Computed values

compound, space group, system, theory, remark, result
Hf2N2Se, P63/mmc, -1.6% biaxial strain in the (0001) plane, DFT (PBEsol), -, reciprocal of the direction-averaged inverse hole effective mass 0.383 m_0; strain energy per atom 9.296 meV per atom; mean biaxial stress (tension positive) -6.252 GPa
RhFeNi2O6, R3, R3 order with 50% unlike pairs, SevenNet-0 (machine-learned potential), -, Voigt–Reuss–Hill shear modulus 49.91 GPa; Young's modulus (Voigt–Reuss–Hill average) 131.7 GPa; elastic constant C11 181.5 GPa; elastic constant C12 90.53 GPa; elastic constant C13 88.89 GPa; elastic constant C33 189.7 GPa
NiAu2In2, P-3m1, -, r2SCAN meta-GGA, -, formation energy from the elements -0.08 eV atom⁻¹
tetragonal Al2Co2Ir2CuHf, P-4m2, -1.5% isotropic strain within the (001) plane, vdW-DF3-opt2, -, DOS near EF (about ±0.2 eV) 0.406 states/eV per atom
Fe5Pt4Ni, P4/mmm, -, HSEsol, -, DOS near EF (about ±0.2 eV) 0.367 states/eV per atom; spin polarization near EF -44.55 %; highest spin moment of any atom 3.491 μ_B
tetragonal Zn2WHf5, I4/mmm, -, r2SCAN meta-GGA, -, density ρ 13.09 g/cm3; avg. NN distance rNN 2.894 Å; unit-cell parameter a 4.670 Å; lattice constant c 14.04 Å; Hf-site bond length averaged over the 14 nearest neighbours 3.118 Å
MgScPt2Ga2, P-3m1, -, r2SCAN meta-GGA, -, volume 16.7 Å³/atom
Sc4PdCo3, R-3m, -, PBEsol+DMFT, -, maximum PM-phase persistent d-shell moment 0.285 μ_B; largest instantaneous d-shell magnetic moment 1.425 μ_B; quasiparticle mass enhancement 1.395
cubic V4N, Pm-3m, +0.5% isotropic strain within the (110) plane, r2SCAN meta-GGA, -, volume 11.9 Å³/atom
tetragonal Tl3SeO4F, I4/mcm, -, LAK, -, reciprocal of the direction-averaged inverse hole effective mass 0.880 m_0
Pd5Si2, C2/c, at 2 GPa, r2SCAN meta-GGA, -, unit-cell parameter a 12.85 Å; length of lattice vector b 5.848 Å; lattice constant c 5.479 Å; density ρ 9.574 g/cm3; avg. NN distance rNN 2.363 Å; distance from silicon to the closest atom in its first coordination shell 2.355 Å
orthorhombic Ni5Mo3, Pmm2, -, HSE06 hybrid DFT, -, volume 12.3 Å³/atom
Cs2RhF6, P-3m1, -, HSE06 hybrid DFT, -, computed energy gap 2.33 eV
monoclinic Al5NiAgBa, C2/m, -, r2SCAN meta-GGA, -, DOS near EF (about ±0.4 eV) 0.300 states/eV per atom; configurational energy (Imm2 ordering taken as zero) -11.63 meV per atom
monoclinic TiHfSe4, Cm, -, rVV10, "doubtful: the cells may differ in a second way, such as a distortion that only some of them made, so their differences needn't come from the stated change", computed energy gap 0.00 eV
TaTi2Si2C5, P3m1, -, r2SCAN meta-GGA, -, "elastic constant C33 316.6 GPa; elastic constant C44 52.71 GPa; Poisson's ratio (Hill) 0.318; speed of sound (longitudinal, polycrystalline) 7.466 km s⁻¹; polycrystalline transverse sound velocity 3.859 km s⁻¹; elastic-constant Debye temperature TD 558.3 K"
tetragonal ZnAg3Y4, P4/mmm, "+2% biaxial strain parallel to (001), zero out-of-plane strain", PET-MAD-S 1.6 (machine-learned potential), -, strain energy per atom 8.359 meV per atom; mean biaxial stress (tension positive) 2.716 GPa
tetragonal V3Hf, P4/nmm, -, SevenNet-l3i5 (machine-learned potential), -, volume 15.7 Å³/atom
orthorhombic PtPdCo, Imm2, -, MS0, -, magnetization M 0.89 μB/atom
Rb2TiBrCl5, I4mm, -, DD-r2SCANH, -, computed energy gap 4.62 eV
orthorhombic MnCd2PN4, Fmm2, -, MACE-MPA-0 (machine-learned potential), -, volume 12.9 Å³/atom
tetragonal Bi2CuLu, P4/nmm, -, SevenNet-0 (machine-learned potential), -, formation energy from the elements -0.31 eV atom⁻¹
rhombohedral Zn6BeTe7, R3, -, r2SCAN-L, -, volume 27.8 Å³/atom
MnCu4Hg5, P4/mmm, "+2.4% biaxial strain in the (001) plane, other dimensions held", DFT (PBEsol), -, DOS near EF (about ±0.2 eV) 0.367 states/eV per atom; spin polarization near EF -23.53 %; highest spin moment of any atom 3.810 μ_B; mean biaxial stress (tension positive) 4.677 GPa
Ta3Nb4Co6, R-3m, -0.75% biaxial strain in the (0001) plane, r2SCAN meta-GGA, -, DOS near EF (about ±0.4 eV) 0.978 states/eV per atom; strain energy per atom 2.313 meV per atom; mean biaxial stress (tension positive) -3.138 GPa
Mo3AsP2, R32, R32 order with 58% unlike pairs, PET-MAD-S 1.6 (machine-learned potential), -, configurational energy relative to the ordered R32 structure containing 67% unlike pairs -10.41 meV per atom
tetragonal Fe2NbTi3, P4/mmm, -, DFT (PBEsol), -, volume 13.9 Å³/atom
monoclinic HgPb5S6, C2/m, "+1.6% biaxial strain parallel to (001), zero out-of-plane strain", HSE06 hybrid DFT, -, avg. NN distance rNN 2.827 Å; distance from lead to the closest atom in its first coordination shell 2.833 Å; first-shell Pb bond distance (max.) 3.244 Å
ZnSiO3, R32, -1% biaxial strain in the (0001) plane, PBEsol+D3, -, average electron effective mass 0.32 m_0
trigonal Y4AgLi3Se8, P-3m1, -, PET-OMAD-S (machine-learned potential), -, formation energy from the elements -1.57 eV atom⁻¹
monoclinic RuO4, C2/c, at 2 GPa, HSE06+D3, -, computed direct band gap 3.778 eV
trigonal ScGe2SbTe5, P3m1, "+2% biaxial strain parallel to (0001), zero out-of-plane strain", evGW0@PBEsol, -, computed energy gap 0.73 eV